Computed values

compound	space group	method	result
CP2Sc6Se3	No. 12	DFT-r2SCAN	elastic tensor component C44 91.4 GPa; elastic tensor component C55 64.1 GPa; elastic tensor component C66 61.5 GPa; elastic tensor component C15 8.1 GPa; elastic tensor component C25 -6.8 GPa; elastic tensor component C35 -2.9 GPa
BaHf2Mg2O7	No. 139	DFT-r2SCAN	elastic tensor component C11 350 GPa; elastic tensor component C12 105 GPa; elastic tensor component C13 83.1 GPa; elastic tensor component C33 249 GPa; elastic tensor component C44 93.0 GPa; elastic tensor component C66 105 GPa
GaPt4Si3Sr2	No. 115	DFT-r2SCAN	elastic tensor component C11 184 GPa; elastic tensor component C12 72.4 GPa; elastic tensor component C13 110 GPa; elastic tensor component C33 174 GPa; elastic tensor component C44 56.3 GPa; elastic tensor component C66 13.9 GPa
CoPt4	No. 87	DFT-r2SCAN	elastic tensor component C11 355 GPa; elastic tensor component C12 180 GPa; elastic tensor component C13 198 GPa; elastic tensor component C33 320 GPa; elastic tensor component C44 115 GPa; elastic tensor component C66 88.5 GPa
Cu2GeMnSe4	No. 31	DFT-r2SCAN	elastic tensor component C44 20.8 GPa; elastic tensor component C55 20.4 GPa; elastic tensor component C66 22.1 GPa
UMoO6	P21/c	DFT-r2SCAN	elastic tensor component C46 -1.0 GPa
C4H5LiO6 (lithium hydrogen tartrate)	No. 4	r²SCAN+rVV10	elastic tensor component C46 -3.5 GPa
Bi3InMo2O12	C2/c	DFT-r2SCAN	elastic tensor component C11 160 GPa; elastic tensor component C12 42.7 GPa; elastic tensor component C13 42.3 GPa; elastic tensor component C22 97.1 GPa; elastic tensor component C23 35.5 GPa; elastic tensor component C33 126 GPa
Co3Sc2Si5	No. 15	DFT-r2SCAN	elastic tensor component C11 315 GPa; elastic tensor component C12 122 GPa; elastic tensor component C13 80.2 GPa; elastic tensor component C22 266 GPa; elastic tensor component C23 113 GPa; elastic tensor component C33 248 GPa
SbSc4Te3	No. 65	r²SCAN+rVV10	elastic tensor component C11 116 GPa; elastic tensor component C12 19.8 GPa; elastic tensor component C13 70.9 GPa; elastic tensor component C22 165 GPa; elastic tensor component C23 21.1 GPa; elastic tensor component C33 116 GPa
weberite-type calcium pyroantimonate	-	DFT-r2SCAN	elastic tensor component C11 316 GPa; elastic tensor component C12 105 GPa; elastic tensor component C13 77.2 GPa; elastic tensor component C22 271 GPa; elastic tensor component C23 96.4 GPa; elastic tensor component C33 263 GPa
GaLuNi	No. 62	DFT-r2SCAN	elastic tensor component C11 160 GPa; elastic tensor component C12 54.9 GPa; elastic tensor component C13 86.4 GPa; elastic tensor component C22 191 GPa; elastic tensor component C23 102 GPa; elastic tensor component C33 162 GPa
C5H11F3N2	No. 2	r²SCAN+rVV10	elastic tensor component C45 -1.0 GPa; elastic tensor component C46 -1.1 GPa; elastic tensor component C56 -0.6 GPa
AgClO4Pb4	No. 85	r²SCAN+rVV10	elastic tensor component C16 10.3 GPa
CaY2MoO6	P1	r²SCAN+U	elastic tensor component C11 254 GPa; elastic tensor component C12 132 GPa; elastic tensor component C13 90.0 GPa; elastic tensor component C22 247 GPa; elastic tensor component C23 96.7 GPa; elastic tensor component C33 166 GPa
FeMgO8P2Sr	No. 2	r²SCAN+U	elastic tensor component C24 -2.4 GPa; elastic tensor component C25 5.1 GPa; elastic tensor component C26 8.3 GPa; elastic tensor component C34 5.5 GPa; elastic tensor component C35 14.9 GPa; elastic tensor component C36 3.2 GPa